Simulation summary

formula	space group	case	functional	remark	result
MgSc2HfO6	R3	neutral interstitial scandium, supercell of 40 atoms	PBEsol	doubtful: the moment doesn't fit the electron count, so bands are partly filled on this k-mesh	theoretical widest gap near the Fermi level 3.749 eV; theoretical gap between filled and empty levels 0.000 eV
Al2SSe2	I4_1md	chlorine atom occupying a sulfur lattice site, substitution level 1/6	HSE06	doubtful: a missing or small moment may come from starting with too little spin, or none	theoretical widest gap near the Fermi level 2.760 eV; net spin moment of the cell 0.000 μB; largest spin moment on one atom 0.000 μB
Cu2BiInSe4	I-42m	-	r2SCAN	-	theoretical widest gap near the Fermi level 0.845 eV; theoretical gap between filled and empty levels 0.845 eV
PbTi3O7	P21/m	Ge substituting for Pb, 1 in 4	GW (G0W0 from r2SCAN)	-	theoretical widest gap near the Fermi level 3.284 eV; theoretical gap between filled and empty levels 3.284 eV
Al7NAs6	R3	neutral aluminum monovacancy (site 3 of 3), supercell of 42 atoms	TASK	doubtful: the moment doesn't fit the electron count, so bands are partly filled on this k-mesh	theoretical widest gap near the Fermi level 1.290 eV; theoretical gap between filled and empty levels 0.000 eV
CsBeBr3	C2/m	neutral beryllium monovacancy, supercell of 40 atoms	HSE06	-	theoretical widest gap near the Fermi level 3.486 eV; theoretical gap between filled and empty levels 1.946 eV
Zn4Se3Te	Pmm2	neutral interstitial hydrogen, supercell of 32 atoms	HSE06+D3(BJ)	-	theoretical widest gap near the Fermi level 2.086 eV; theoretical gap between filled and empty levels 0.000 eV
B4PAsSb2	I-42m	bismuth atom occupying an antimony lattice site, substitution level 1/8	HSE06	-	theoretical widest gap near the Fermi level 1.264 eV; theoretical gap between filled and empty levels 1.264 eV
Fr2AsP2	Fmmm	neutral phosphorus-on-arsenic antisite defect, supercell of 30 atoms	DD-r2SCANH	-	theoretical widest gap near the Fermi level 1.803 eV; theoretical gap between filled and empty levels 1.803 eV
WMoSSe2Te	P3m1	-	B1WC	-	theoretical widest gap near the Fermi level 0.346 eV; theoretical gap between filled and empty levels 0.346 eV
InGa3P3As	Amm2	germanium atom occupying a gallium lattice site (next to 1 As and 3 P), substitution level 1/12	rev-vdW-DF2	-	theoretical widest gap near the Fermi level 0.442 eV; theoretical gap between filled and empty levels 0.000 eV
NaScP2S6	Fdd2	-	HSE06	-	theoretical widest gap near the Fermi level 3.836 eV; theoretical gap between filled and empty levels 3.836 eV